[rev-vdW-DF2] OH-terminated amorphous InGaZnO4 (6.9 OH nm⁻²), band of the C-C stretch of CH3 bonded to C (mixed with the rock of CH3 bonded to C; skeletal bend at C bonded to three C and N; the highest in wavenumber of 3 such; 2 modes per cell) at the reacting site before the step O-H* + O-SiH2(NHtBu)* → (O)2SiH2* + tBuNH2 (earlier: SiH2(NHtBu)2 binds at O-H and loses NHtBu as tBuNH2), A_cell = 1.2 nm² (remark: one small patch, and a learned potential made the glass): avg. bond length (stretching bonds) = 1.535 Å
[RPBE ΔSCF on r2SCAN+rVV10 geometries] pristine W(110), F atom (bonded to N; one of 3 alike) of intact adsorbed NF3, 0.88 nm⁻² coverage (remark: not checked against measurements; at best metastable, as a reacted form is lower): ΔBE(F 1s) vs. F bonded to N in NF3(g) (adsorbate-free surface work function Φ added) = -4.01 eV
[DFT-HSE06] wurtzite GaN (P63mc), Ge on Ga's site next to a vacancy of Ga, net spin 2 μB at charge 0 and 1 μB at charge -1 (remark: from an extrapolated curve; such barriers missed their lab check, and real ones can be far lower): electron capture barrier Eb (classical, CCD, initial charge state q = 0) = 0.72 eV
[r2SCAN ΔSCF on r2SCAN+rVV10 geometries] AlN (0001) face with adsorbed fluorine (F/top-layer Al atomic ratio = 0.75), surface Al atom (bonded to 3 N and F; 1.8 Å below the adsorbate-free surface's top heavy atom; one of 2 alike) beside intact adsorbed PH3, 1.00 nm⁻² coverage (remark: its lab check passed, but had no case like this; the slab has an unscreened polarization field; the slab's own field lowers the top's lines by roughly 0.55 eV against the substrate's; its calibration, in a metal, may not carry over; a bond of the surface opens): Al 2p3/2 core ionization energy (relative to the vacuum level of the surface with no adsorbate, calibrated using one experimental peak) = 80.96 eV
[optB88-vdW//rev-vdW-DF2] reaction Ta(HN(CH3)2)(N(CH3)2)4(NH2)* → Ta(N(CH3)2)4(NH2)* + HN(CH3)2* on N-terminated ε-TaN(10-11) (remark: the same calculation in rev-vdW-DF2 missed its lab check): forward activation barrier from the adsorbed reactant = 0.29 eV
[DFT-r2SCAN] amorphous Ga-Zn oxide (Ga:Zn = 5:1), O atom (neighbours Ga at 1.85 Å (which has 4 O), Ga at 1.94 Å (5 O), Zn at 2.08 Å (4 O); 2.45 Å from the defect) at interstitial H (charge -1; as H on metal; nearest metals Ga at 1.6 Å, Zn at 1.9 Å, Ga at 3.0 Å, Ga at 3.2 Å and Ga at 3.2 Å) (remark: such values missed their lab check; a learned potential made the glass; usually not the lowest form at this charge): ¹⁷O quadrupole coupling constant (C_Q) = 4.76 MHz, electric-field-gradient (EFG) asymmetry η = 0.73
[rev-vdW-DF2] ZrCp(NMe2)3 adsorbed on bare Ti(0001), coverage 0.84 per nm², intact (remark: the same calculation in r2SCAN+rVV10 missed its lab check; the program warned about an electronic state; partly dissociated, with a bond stretched by over 18%; at best metastable, as a reacted form is lower in r2SCAN+rVV10): electronic adsorption energy ΔE_ads, exothermic negative = -4.69 eV
[PBEsol on r2SCAN geometries] Nb4N3 (#139), point defect Ga_{Nb}, most stable of the symmetry-inequivalent sites, chemical-potential limits from the pure elements or the onset of spontaneous vacancies, other compounds neglected (remark: not checked against measurements): Ga impurity formation energy in the Nb-rich limit, referenced to bulk Ga = 2.73 eV, Ga impurity formation energy in the N-rich limit, referenced to bulk Ga = 0.70 eV
[harmonic transition-state theory on rev-vdW-DF2] reaction Ti(CH3)Cp2* → TiCp2* + CH3* on N/Ti-terminated TiN(100) (remark: this method missed its lab check on barriers; the barrier may be far too high, as the path may not begin at the reactant's lowest pose): base-10 logarithm of the forward reaction rate constant in s⁻¹ at 200 °C = -2.8, base-10 logarithm of the forward reaction rate constant in s⁻¹ at 300 °C = 0.0, base-10 logarithm of the forward reaction rate constant in s⁻¹ at 400 °C = 1.9, common logarithm of the rate constant of the back reaction in s⁻¹ per site, at 300 °C and unit coverages = 6.0
[TASK] O vacancy with 2 H atoms added near the interface between orthorhombic Hf0.5Zr0.5O2(100) and amorphous SiO2, 1.9 Å into the a-SiO2 from interface 1 (remark: one site in one model; shallow levels aren't counted; the passivant doesn't stay bonded at the defect; the defect moves or rebonds away from this site): stable charge state (EF at VBM of orthorhombic Hf0.5Zr0.5O2) = 4 e, stable charge q for EF at the CBM of orthorhombic Hf0.5Zr0.5O2 = -2 e
[LAK on r2SCAN geometries] substitutionally Sb-doped Zn2SnO4 (P4122) (25% of Sn sites, 3.1×10²¹ cm⁻³), periodic charge-neutral doping, pristine r2SCAN lattice constants, SOC not included (remark: the same calculation in HSE06 missed its lab check): calculated change in Eg with doping (host-like valence edge to host-like conduction edge) = -0.235 eV
[PBEsol on HSE06 geometries] ZrSiO4 (I41/amd), Al on Si's site next to N on O's site, charge +3, spin 1/2, about C1 symmetry, nucleus: N with 1 O at 1.16 Å, part of the defect and with the most spin: ¹⁴N isotropic hyperfine coupling constant = 10.3 MHz, axial part b of the ¹⁴N hyperfine interaction (A∥ = a_iso + 2b) = 37.9 MHz, ¹⁴N nuclear quadrupole coupling constant = 6.38 MHz, N↑ − N↓ in the atom's Voronoi cell = 0.663 electrons
[DFT-r2SCAN] β-Si3N4, nearest-neighbor P_{Si}–Mg_{Si} pair, global-minimum configuration found for each charge state (remark: not checked against measurements): acceptor ionization energy (0/−) = 0.41 eV, pressure coefficient of the (0/-1) transition level relative to the valence band maximum = 0 meV/GPa, pressure dependence of the (0/-1) level depth below EC, d(EC − ET)/dP = 14 meV/GPa
[harmonic transition-state theory on r2SCAN+rVV10//rev-vdW-DF2] reaction Ir(MeCp)(cod)* → Ir(cyclo[CCH2CH2CHCHCH2CH2CH])(MeCp)* + H* on Ir(211) precovered with 7.7 CO per nm², 1.82 nm² cell, cod: 1,5-cyclooctadiene (remark: the same calculation in rev-vdW-DF2 missed its lab check on clean surfaces' barriers; may be too fast, as any rise to the separated fragments isn't counted): base-10 logarithm of the forward reaction rate constant in s⁻¹ at 200 °C = 3.2, base-10 logarithm of the forward reaction rate constant in s⁻¹ at 300 °C = 4.5, base-10 logarithm of the forward reaction rate constant in s⁻¹ at 400 °C = 5.4, log10 of the reactive sticking coefficient at 300 °C, neglecting site blocking by the layer = 0.0
[HISS] α-quartz SiO2 (#154), nearest-neighbor V_{O}–Zr_{Si} pair, overall spin moment 0 μB when the defect charge is +2, 1 μB when it is +1, metastable arrangement when it is +2 (remark: one charge is never the lowest (negative U); one vibration describes it poorly; such values missed their lab check): HR factor, q = +2, starting at the q = +1 geometry = 68, effective phonon energy ħΩ in charge state +2, along the +2/+1 configuration coordinate = 55 meV, HR factor, q = +1, starting at the q = +2 geometry = 40, effective phonon energy ħΩ in charge state +1, along the +2/+1 configuration coordinate = 31 meV, full width at half maximum of the emission band at 0 K for electron capture at charge +2 = 0.49 eV
[r2SCAN+rVV10] a-SiCN:H (21 at.% H, Si46N32C26H28), reaction Si-H + HBr → Si-Br + H2 of one molecule with one Si-H bond, at one 1.49 Å bond picked for a low transition state, with the attacked Si bonded to H at 1.49, N at 1.81, C at 1.94 and C at 2.13 Å, and the leaving H to 1 Si (remark: this method missed its lab check on reaction energies; the glass is a bond-switching model; this glass's gap and easiest reactions may be those of defects): Gibbs free energy of reaction at 25 °C with the byproduct released to the gas phase and each gas at 1 bar = -0.76 eV, Gibbs free energy of reaction at 400 °C with the byproduct released to the gas phase and each gas at 1 bar = -0.67 eV, Gibbs free energy of reaction at 900 °C with the byproduct released to the gas phase and each gas at 1 bar = -0.58 eV
[r2SCAN molecular dynamics] uncovered amorphous Al2O3 surface, recoil ejection of O from the surface, outermost O atom with 2 O-Al bonds to the surface, 11.21 eV recoil along the outward surface normal, 1.11 nm² cell, 0 K, single trajectory (remark: a learned potential made the glass): net potential-energy increase ΔEp after 56.4 fs = 8.94 eV, net potential-energy increase ΔEp after 71.29 fs = 9.12 eV, net potential-energy increase ΔEp after 89.53 fs = 9.36 eV
[PBEsol on HSE06 geometries] monoclinic ZrO2 (P21/c), Si on Zr's site next to Ti on Zr's site, charge +1, spin 1/2, about C1 symmetry, nucleus: O with 1 Si at 1.67 Å and 2 Zr at 2.46 to 2.64 Å, 2.14 Å from the atom with the most spin (remark: a lower, rearranged state exists): ¹⁷O Fermi contact term = -52.1 MHz, electron–nuclear dipolar coupling constant T for ¹⁷O (A∥ = A_iso + 2T) = -62.0 MHz, ¹⁷O quadrupolar coupling constant CQ = 6.21 MHz, N↑ − N↓ in the atom's Voronoi cell = 0.393 electrons
[DFT-HSE06] β-Ga2O3 (C2/m), Be on Ga's site next to S on O's site, charge 0, spin 1/2, on the Ga site with 4 O at a mean 1.84 Å and the O site with 3 Ga at a mean 1.91 Å, about Cs symmetry, nucleus: Ga with 5 O at 1.93 to 2.11 Å and 1 S at 2.32 Å, 2.32 Å from the atom with the most spin, mean of 2 alike (remark: this charge is never the stable one; the isotropic part lacks core polarization): ⁶⁹Ga principal hyperfine coupling constant (smallest in magnitude) = -49.8 MHz, intermediate-magnitude principal value of the ⁶⁹Ga hyperfine tensor = -50.3 MHz, principal value of A(⁶⁹Ga) with the greatest magnitude = -52.5 MHz
[r2SCAN on HSE06 geometries] ordered Hf0.5Zr0.5O2 (#7), point defect Co_{Hf}, polar orthorhombic phase, Hf and Zr in alternate (001) planes, charge +1, spin 1, about C1 symmetry, nucleus: Hf with 7 O at 2.01 to 2.55 Å, 4.09 Å from the atom with the most spin (remark: hardly checked against measurements for such a metal; a lower, rearranged state exists; the ground state is unsure; the isotropic part lacks core polarization): isotropic hyperfine coupling constant of ¹⁷⁷Hf = -3.52 MHz, ¹⁷⁷Hf anisotropic hyperfine parameter b (A∥ = a + 2b) = -0.18 MHz
[r2SCAN+rVV10] amorphous BN with sp² bonding, reaction B-N + HBr → B-Br + H-N of one molecule with one B-N bond, post-reaction structure, one 1.44 Å bond selected for a low transition state, 3 N on the attacked B, 3 B on the leaving N, angles to that bond at N of 106° and 112° (remark: the glass is a bond-switching model; the molecule falls apart with no barrier; the attacked bond doesn't fully break): r(B_attacked–N_leaving) = 1.71 Å, r(B_attacked–Br_molecule) = 2.12 Å, interatomic distance between the reacting molecule's Br and the migrating H = 2.60 Å, distance between the leaving N and the transferred H = 1.03 Å
[r2SCAN+rVV10] polar Pca2₁ HfO2 with cation-site fractions of 6.25% La and 6.25% Nb, in-plane cell vectors of the polar phase's (001) plane scaled by -2% biaxial strain, own orientation of lowest energy, one special quasi-random Hf28La2Nb2O64 cell: effective coordination of La atoms = 6.8, mean La bond length = 2.363 Å, effective coordination of Hf atoms = 6.7, mean Hf bond length = 2.131 Å, effective coordination of Nb atoms = 6.3, mean Nb bond length = 2.041 Å
[HSE06 on r2SCAN geometries] amorphous In-Ga oxide (In:Ga = 1:5), O atom (bonded to 3 Ga; 3.56 Å from the defect) at interstitial H (charge +1; as a hydroxyl; nearest metals Ga at 2.3 Å, Ga at 2.5 Å, Ga at 2.6 Å, Ga at 3.0 Å and Ga at 3.2 Å) (remark: such values missed their lab check; a learned potential made the glass): ¹⁷O quadrupole coupling constant (C_Q) = 5.77 MHz
[PBEsol ΔSCF on HSE06 geometries] amorphous InGaZnO4 with an amorphous Al2O3 overlayer, O atom (bonded to 1 H at 0.96 Å, 1 Ga at 2.07 Å, 1 In at 2.21 Å and 1 Zn at 2.29 Å; bonded to the added H; 0.9 Å into the amorphous InGaZnO4 from the interface) at an O vacancy with added H (charge +3; 0.4 Å into the amorphous InGaZnO4 from the interface) in a stack (remark: atoms' shifts narrowly missed their lab check; one small model of the interface; includes a wider rearrangement of the stack; an unsure alignment; atoms move off their sites; the passivant doesn't stay bonded at the defect): O 1s core-level shift (CLS) referenced to the same atom in the defect-free cell = 2.38 eV, initial-state O 1s binding energy shift relative to the same atom in the defect-free structure = 1.71 eV, final-state (screening) contribution to the O 1s binding energy shift relative to the same atom in the defect-free structure = 0.67 eV
[rev-vdW-DF2//r2SCAN+rVV10] hydroxylated cubic bixbyite In2O3(111) with 3.4 bridging OH groups per nm², reaction O-InMe2* + O3 → O-InMe(OOOMe)* (oxidant's insertion; following O-H* + InMe3 → O-InMe2* + CH4; the grafted In is bonded to one O and one OH of the surface), lateral cell area of 1.78 nm² (remark: not checked against measurements; the surface has already gained unpaired spins): precursor-state adsorption energy before reaction (negative = bound) = -0.59 eV
[DFT-r2SCAN] amorphous multicomponent oxide with In, Ga and Zn cations in a mole ratio of 3:1:1, O atom (neighbours Ga at 1.88 Å (which has 4 O), Ga at 2.09 Å (5 O), In at 2.15 Å (5 O)), defect-free, melt-quenched sample 6 (remark: not checked against measurements; a learned potential made the glass): initial-state O 1s core-level shift (CLS) from the mean O binding energy in the defect-free film = -0.35 eV
[DFT-HSE06] monoclinic HfO2, nearest-neighbor Ti_{Hf}–Si_{Hf} pair, charge -1, spin 1/2, about C1 symmetry, nucleus: Hf with 7 O at 2.06 to 2.24 Å, 3.34 Å from the atom with the most spin (remark: hardly checked against measurements for such a metal; the isotropic part lacks core polarization): ¹⁷⁷Hf principal hyperfine coupling constant (smallest in magnitude) = 4.19 MHz, intermediate-magnitude principal value of the ¹⁷⁷Hf hyperfine tensor = 4.53 MHz, hafnium-177 hyperfine interaction tensor eigenvalue farthest from zero = 4.77 MHz
[r2SCAN + one-dimensional multiphonon theory with HSE06 coupling] zinc-blende AlAs (#216), point defect H_{i}, spin magnetic moments of 1 and 0 μB in charge states 0 and -1, respectively (remark: one charge is never the lowest (negative U); from an extrapolated curve; other routes probably dominate; such values missed their lab check badly, and real capture can be far faster): σp(T = 300 K) for direct multiphonon capture of a hole at a defect of charge -1 = 2.1e-18 cm²
[r2SCAN+rVV10//rev-vdW-DF2] TiCp2 adsorbed on Si-terminated TiSi(210) (axes b < c < a) (remark: the same calculation in rev-vdW-DF2 missed its lab check; the surface itself rearranges): formation energy, ΔE_form, using solid Ti, CH4 gas and H2 gas as references = 10.24 eV
[rev-vdW-DF2] surface step AlH(CH3)2(ads) → AlH(CH3)(ads) + CH3(ads) on Al/Ni-terminated NiAl(110) with a preadsorbed Cl coverage of 7.5 nm⁻², lateral cell area: 0.94 nm²: breaking Al-C bond distance at the TS = 2.40 Å, abs(ν_imag) at the TS, rigid slab = 126 cm-1, Q_ads^TS (Bader, net) = 0.28 e, E_ZPE(TS) − E_ZPE(IS) = 0.00 eV
[r2SCAN+rVV10] (111)-oriented germanium in which every top surface atom carries one H atom, etch step (*Ge)3Ge(OH) + H2O(g) + NH3(g) → (*Ge)2Ge(OH)2 + *GeH + NH3(g) (H2O breaking the Ge-Ge back bond, with NH3 as the proton's relay), 1.25 nm² slab model: lower limit for the imaginary reaction-coordinate frequency of the activated complex = 928 cm-1
[r2SCAN with HSE06 band edges] ordered In0.25Al0.75P (#215), point defect Ta_{i}, alloy with an ordered atomic arrangement (remark: a lower state may be missing; spin-orbit coupling matters here, and is left out; less sure for a partly filled d or f shell; a charge may not be stable; an unsure finite-size correction; the host's gap may be too narrow): (4+/2+) CTL above the VBM = 0.23 eV, (4+/2+) CTL below the CBM = 2.18 eV